transition-state theory on rev-vdW-DF2//r2SCAN+rVV10 run on amorphous SiO2 with 4.1 OH per nm², reaction [C5H8O2]H* + RuO4 → [C5H8O2]ORuO2(OH)* at a full inhibitor layer of pivalic acid (bound by tBuCOOH + OH* → C5H9O2* + H2O; 2.8 per nm²), 1.45 nm² cell, gas at 10 Pa (remark: not checked against measurements; one patch of a glass that a learned potential made; the slab has a lower form; with estimated vibrations) finished: kB T² d ln k/dT for the reaction from the adsorbed state at 250 °C = 1.25 eV, log10 of the surface reaction rate constant relative to the adsorbed state, k in s⁻¹, T = 250 °C = 0.1, log10(k_−1/s⁻¹) for the reverse step at 250 °C = -3.4, log10 of the reactive uptake coefficient at 250 °C = -12.0